gaseous CoMe(CO), name: carbonyl(methyl)cobalt / ωB97M-V//ωB97X-D3(BJ) (remark: spin-contaminated) / weight of Co-centered 3d orbitals in the relaxed anion's excess-electron orbital: 62 % / weight of Co-centered 4s orbitals in the relaxed anion's excess-electron orbital: 35 % / RMS radius of the excess-electron orbital in the relaxed anion: 1.4 Å